Calculated properties

We ran r2SCAN on Mn3Fe2Pt [P3m1] (remark: not the ground state) and found that its bulk modulus B is 105 GPa.

We ran EAM (force field) on Fe3Cu [Cmcm, #63] and found that its bulk modulus B is 154 GPa.

When Cs2NbI6 [Fm-3m] is calculated with PBEsol, the bulk modulus B is 12 GPa.

We ran PBEsol on Li2CdSn [F-43m, #216] (on the lattice of Li2MgSn) and found that its bulk modulus B is 41 GPa.

When In5GaSb6 [P3m1, #156] is calculated with PET-OMAD-S (machine-learned potential), the bulk modulus B is 42 GPa.

When CuNiAl [P3m1, #156] is calculated with PBEsol, the bulk modulus B is 145 GPa.

When ScTaMoIr [F-43m, #216] is calculated with HSE06, the bulk modulus B is 216 GPa.

When SrCoF6 [R-3m, #166] is calculated with PET-OMat-S (machine-learned potential), the bulk modulus B is 50 GPa.